* Ca8As3PI4 (R-3m): r2SCAN+rVV10 volume 30.1 Å³/atom
* MgCoF5 (Immm): r2SCAN+U volume 12.5 Å³/atom
* RbSb(CO3)2 (C2/c): DFT (r2SCAN) volume 15.8 Å³/atom
* ordered BaSe0.5S0.5 (R3m): r2SCAN+rVV10 volume 34.2 Å³/atom
* In5GaSn (Imma): DFT (r2SCAN) volume 25.9 Å³/atom
* SrCuIrO6 (C2): DFT (r2SCAN) volume 13.5 Å³/atom
* WMo2Se2S4 (P-6m2): r2SCAN+rVV10 volume 19.5 Å³/atom
* Rb3Na2NpF9 (P-3m1): DFT (r2SCAN) volume 17.9 Å³/atom
* Cs2PbCd2S4 (C2/m): r2SCAN+rVV10 volume 29.5 Å³/atom
* SbTeCl (P6_3mc): r2SCAN+rVV10 volume 31.2 Å³/atom
* SrMgZn2In2 (P-3m1): DFT (r2SCAN) volume 23.7 Å³/atom
* Rb3U2NpTe6 (C2/m): r2SCAN+rVV10 volume 39.0 Å³/atom
* CdPaF6 (Fm-3m): DFT (r2SCAN) volume 21.6 Å³/atom
* NiTi(PO4)2 (R3): r2SCAN+U volume 11.9 Å³/atom
* BaV6S8 (R-3): DFT (r2SCAN) volume 19.3 Å³/atom
* Ba5In2Sb (I4/mcm): DFT (r2SCAN) volume 43.6 Å³/atom